Within r2SCAN + one-dimensional multiphonon theory with HSE06 coupling, antisite Ga on the N sublattice (GaN) in gallium(III) nitride (GaN) (net spin moment: 2 μB for charge +2, 3 μB for charge +1) (remark: the carrier changes its orbital on the way; from an extrapolated curve; such values missed their lab check badly, and real capture can be far faster) is found to have a direct nonradiative multiphonon hole capture cross section at room temperature, initial charge state +1 of 1.5e-19 cm².
A vacancy of Ge next to interstitial H in diamond-cubic Ge (space group Fd-3m) (net spin 0 μB at charge -1 and 1 μB at charge -2) was studied in HSE06 + one-dimensional multiphonon theory (remark: the spin is unsure; from an extrapolated curve; other routes probably dominate; such values missed their lab check badly, and real capture can be far faster), where its σ$_{n}$(T = 300 K) for direct multiphonon capture of an electron at a defect of charge -1 equals 8.1e-19 cm², its σ$_{n}$(T = 150 K) for direct multiphonon capture of an electron at a defect of charge -1 equals 2.5e-21 cm², its σ$_{n}$(T = 450 K) for direct multiphonon capture of an electron at a defect of charge -1 equals 8.1e-18 cm², its electron trapping coefficient at room temperature via direct multiphonon emission, trap charge state -1 prior to capture equals 2e-11 cm³/s and its activation energy of the electron capture cross-section near 300 K, charge state -1 equals 0.17 eV.